| compound | symmetry | case | functional | remark | result |
|---|---|---|---|---|---|
| Sr2YF7 | P-1 | - | r2SCAN | - | atomic volume 14 Å³ per atom |
| Be4As2S | P-4m2 | - | HSE06 | - | calculated E_g 1.3 eV |
| RuRe2O6 | P4_2/mnm, No. 136 | (103) slab | r2SCAN | - | work function φ 4.5 eV |
| pyrochlore WO3 | - | - | r²SCAN+U | - | magnetic moment 0.0 Bohr magnetons per atom |
| RhVS4 | Pnma, No. 62 | - | r²SCAN+rVV10 | the magnetic order is undecided | maximum atomic magnetic moment μ_max 1.60 μ_B; volume magnetization μ_0M 0.23 T; magnitude of the spin polarization at the Fermi level 7 %; energy advantage of parallel spin alignment over the best alternative arrangement 1 meV per magnetic atom |
| MgCo3Zn2 | P6/mmm, No. 191 | - | r2SCAN | - | magnetic moment 0.8 Bohr magnetons per atom |
| Cu2MoO5 | C2/m, No. 12 | - | r²SCAN+U | - | shear modulus μ 21 GPa; Young's modulus 57 GPa |
| ZnIn2SnSb4 | I-42m, No. 121 | - | r²SCAN+rVV10 | - | magnetic moment 0.0 Bohr magnetons per atom |
| NaYVO4 | P-42_1m, No. 113 | - | r²SCAN+U | - | density 4.45 g/cm³; energy above the convex hull of competing phases 24 meV per atom |
| La2MoO6 | P2_1/c, No. 14 | (010) slab | r2SCAN | - | γ_surf 0.7 J/m2 |
| LaRuF7 | P2/c, No. 13 | - | r²SCAN+rVV10 | - | density 5.25 g/cm³; energy above the convex hull of competing phases 14 meV per atom; cohesive energy E_c 5.00 eV/atom |
| Ba3LaCuAs4 | P2_1/c, No. 14 | - | r2SCAN | - | atomic volume 32 Å³ per atom |